Computed values

trigonal Ti3Ac2O9 (P-3m1) by r2SCAN → density 6.82 g/cm³, energy above competing phases 39 meV/atom, cohesive energy 6.87 eV/atom
Sb2SeS2 (R-3m) by r2SCAN+D4 → density 5.04 g/cm³, energy above competing phases 78 meV/atom
AgAu2Al3O6 (C2/m) by r2SCAN → density 8.47 g/cm³, energy above competing phases -3 meV/atom, cohesive energy 5.26 eV/atom
rhombohedral W2BeN4 (R-3m) by r2SCAN+rVV10 → density 10.61 g/cm³, cohesive energy 6.04 eV/atom, states at Fermi level 0.293 per eV per atom
rhombohedral Zr7Lu8N6 (R-3m) by r2SCAN → density 9.17 g/cm³, energy above competing phases 47 meV/atom, cohesive energy 6.05 eV/atom, states at Fermi level 0.33 per eV per atom
orthorhombic Sr2SbO6P (Cmc2_1) by r2SCAN → density 4.39 g/cm³, energy above competing phases 49 meV/atom, cohesive energy 5.37 eV/atom
tetragonal La4TlKO4Te3 (P4/mmm) by r2SCAN → density 6.36 g/cm³, energy above competing phases 46 meV/atom, cohesive energy 5.51 eV/atom, states at Fermi level 0.11 per eV per atom
cubic NbHf3C3N (Pm-3m) by r2SCAN → density 11.82 g/cm³, energy above competing phases 7 meV/atom, cohesive energy 7.87 eV/atom, states at Fermi level 0.25 per eV per atom
monoclinic Si39C41 (C2) by r2SCANh → density 3.25 g/cm³, energy above competing phases 39 meV/atom
monoclinic TiCuNaO3 (C2/m) by r2SCAN → density 3.45 g/cm³, energy above competing phases 65 meV/atom, cohesive energy 5.28 eV/atom
orthorhombic RuNiMo2 (Pmmn) by r2SCAN → density 10.64 g/cm³, energy above competing phases 33 meV/atom, cohesive energy 5.55 eV/atom, states at Fermi level 0.68 per eV per atom
triclinic Sr5Ag6HgAs6O24 (P-1) by r2SCANh → density 5.63 g/cm³